## HF adsorbed on the Ru(0001) surface precovered with 3.9 × 10^14 CO/cm², supercell area of 1.02 nm²
rev-vdW-DF2 results
shortest bond from adsorbate F to surface Ru: 2.38 Å
F-H bond length within the adsorbate: 0.98 Å

## F adatom on clean RuO2(110), 0.85/nm² coverage
rev-vdW-DF2 results
shortest bond from adsorbate F to surface Ru: 1.90 Å